{"formula": "a-C:H with 36 at.% H (modeled as C96H54)", "case": "reaction C=C + HBr → C(Br)-CH of one molecule with one C=C bond, at one 1.34 Å bond picked as typical, with the attacked C bonded to 1 H and 2 C, and the double bond's other C to 3 C at angles of 113° and 127° to the bond", "xc": "r2SCAN+rVV10", "remark": "this method missed its lab check on reaction energies; the glass is a bond-switching model", "reaction energy relative to the gas-phase molecule and the pristine glass (negative = exothermic) [eV]": 0.51}
{"formula": "stepped (0001) surface of 4H-SiC (bilayer step height), all other surface sites capped by H", "case": "reaction SiH3* + H* → SiH2* + H2(g) (elimination from an adsorbed fragment; the group's H leaves with the other site's H) at an atom of a step's edge and a top atom bonded to it (C-SiH3 and Si-H), periodic surface cell, 2.62 nm²", "xc": "HSE06-D3(BJ)//r2SCAN+rVV10", "remark": "not checked against measurements", "reaction energy ΔE_r to the isolated products [eV]": 1.93, "ΔE(ads. products), pre-desorption reaction energy [eV]": 1.87, "desorption energy of the gaseous product [eV]": 0.06}
{"formula": "the reaction CCHCHCHCC* → CCHCHCHC* + C* on Pt(111)", "xc": "rev-vdW-DF2", "remark": "not checked against measurements", "reaction energy with each species adsorbed separately [eV]": -0.42}
{"formula": "amorphous LaAlO3", "case": "reaction Al-O + H2 → Al-H + H-O of one molecule with one Al-O bond, at one 1.76 Å bond picked for a low transition state, with the attacked Al bonded to 4 O, and the leaving O to 1 Al and 3 La at angles of 84°, 123° and 131° to the bond", "xc": "r2SCAN on r2SCAN+rVV10 geometries", "remark": "the same calculation in r2SCAN+rVV10 missed its lab check on reaction energies; a learned potential made the glass; other bonds change too; the search is unsure in glasses with a metal; the attacked bond doesn't fully break", "reaction energy relative to the gas-phase molecule and the pristine glass (negative = exothermic) [eV]": 0.44}